Calculated properties

r2SCAN+rVV10 predicts that bis(ethylcyclopentadienyl)ruthenium adsorbed on a full inhibitor layer of aniline (bound by aniline → aniline*; 0.9 per nm²) on amorphous Al₂O₃ with a surface F density of 7.2 nm⁻² (lateral cell area: 1.11 nm²) (remark: one patch of a glass that a learned potential made; the slab has a lower form) has a shortest adsorbate–surface H–F distance (H of the adsorbate, F of the surface) of 2.30 Å, a h(Ru) of the precursor above the uppermost heavy atom of the unperturbed layer of 2.3 Å and a total Bader charge of the adsorbed molecule of 0.02 e.